Computed values

| Crystal | Symmetry | Case | Method | Remark | Formation energy E_f [eV] |
|---|---|---|---|---|---|
| In3Al3P5Sb | Cm | neutral missing P atom (v_P) (site 1 of 5), 36-atom cell, from the pure elements | r²SCAN+D3(BJ) | - | 4.31 |
| K7TaAs4 | Pmn2_1 | neutral missing K atom (v_K) (16-fold site), 24-atom cell, from the pure elements | r²SCAN+rVV10 | - | 1.23 |
| MgLa2CoC | P4/mmm | neutral missing La atom (v_La), 30-atom cell, from the pure elements | PET-OMat-S (machine-learned potential) | - | 1.19 |
| Sc2MoAl3 | R-3m | neutral Mo on the Sc site (Mo_Sc), 24-atom cell, from the pure elements | TPSS | doubtful: it includes the strain energy of another functional's geometry | 1.60 |
| GaSb | R-3m | neutral Ga on the Sb site (Ga_Sb), 28-atom cell, Ga-rich | DFT-LDA | doubtful: it includes the strain energy of another functional's geometry | 0.86 |
| TiTaRu6 | P4/mmm | neutral Ta on the Ru site (Ta_Ru) (next to 8 Ru and 4 Ti), 32-atom cell, from the pure elements | SG4 | doubtful: it includes the strain energy of another functional's geometry | -0.87 |
| YAuO2 | R-3m | neutral missing Au atom (v_Au), 28-atom cell, from the pure elements | HSE06 hybrid DFT | doubtful: it includes the strain energy of another functional's geometry | 1.79 |
| Sc2GeSe4 | R3m | neutral Se vacancy (site 4 of 4), 28-atom cell, from the pure elements | N12 | doubtful: it includes the strain energy of another functional's geometry | 3.38 |